Calculated properties

At the r2SCAN level, the (010) surface of In2AlGaP4 (Cm) (8.1 Å film) shows an electron affinity χ of 4.0 eV.
According to LDA, LaPd₂As₂ (I4/mmm, #139) has a lattice parameter along the a axis of 4.246 Å, a lattice constant c of 10.29 Å, a density of 8.981 g/cm3, a ⟨d_NN⟩ of 2.648 Å and a min. internuclear distance of 2.491 Å.
At the PBE level, Ni substituting for Cu in CuInS₂ (P6₃/mmc, #194) (on 1 of 8 sublattice sites) shows a substitution energy of 1.0 eV.
At the PBEsol level, a (112̄0)-oriented surface of LiIr (P6̄m2, #187) (film thickness 4.0 Å) shows a ⟨d_NN⟩ of 2.563 Å, a separation of the film's two opposite outermost atomic planes of 3.160 Å and a min. internuclear distance of 2.382 Å.